Simulation summary

wurtzite cadmium(II) sulfide was studied in HSE06 with spin-orbit coupling, where its computed bandgap equals 2.21 eV. Experiment gives it a band gap of 2.4 eV (bulk).